* dissociation of C$_6$F$_{14}$ into CF$_3$CF$_2$CFCF$_2$CF$_2$CF$_3$ and F in the gas phase, parent molecule: perfluorohexane: r2SCAN-D4//ωB97X-D3(BJ) (remark: not checked against measurements) BDE(0 K) 4.65 eV